Computed values

crystal & symmetry & system & functional & remark & lowest optical phonon at the zone centre (negative if imaginary) [cm⁻¹] \\
\hline
Rh4Fe & I4/m & - & r²SCAN & not the ground state & 157.0 \\
Mn$_{6}$NbTa$_{2}$V$_{3}$ & Cmmm & (010) plane strained biaxially by +3% & PBEsol & - & 108.5 \\
AlBaZn$_{3}$ & I4mm & - & PET-OMat-S (machine-learned potential) & - & 59.32 \\
alpha-O$_{2}$Se & - & - & r2SCAN+D3(BJ) & - & 47.67 \\
CuSr & Cmcm & - & BEEF-vdW & - & 87.41 \\
Ag$_{2}$CuPt$_{5}$ & I4/mmm & - & EAM (force field) & - & 65.27 \\
ordered HgSn$_{0.5}$Ge$_{0.5}$As$_{2}$ & I$\bar{4}$2m & - & SevenNet-0 (machine-learned potential) & - & 23.92 \\
O$_{2}$Sn & C2/m & - & PET-OMat-S (machine-learned potential) & - & 111.5 \\